DFT results

TM gives a 2D form of monoclinic WMoS3Se [P2/m] (2-layer) an electron affinity of 4.28 eV.
vdW-DF3-opt1 gives the tetragonal V2MoAu (110) surface [P4/mmm] (8.8 Å thick film) (remark: doubtful: it includes the strain energy of another functional's geometry) a surface energy of 2.26 J/m².
As measured, Li2O (Fm-3m) has a band gap of 8.0 eV (single crystal). evGW@r2SCAN gives Li2O [Fm-3m] a calculated widest gap near the Fermi level of 8.439 eV and a calculated gap between filled and empty levels of 8.439 eV.
r2SCAN+rVV10 predicts that Fe substituting for Ru (4-fold site) in Y3Ru3Ga8 [C2/m] (1 in 6) has a substitution energy of 0.52 eV.